Calculated properties

Formula	Space group	Functional	Remark	Energy relative to the composition-weighted average of LaAg₂Zn₂ and LaAg₂In₂ in their I4/mmm forms [meV/atom]
La₂Ag₄Zn₃In	Amm2	HSE	doubtful: the cell and its end members may not have kept one structure	0.376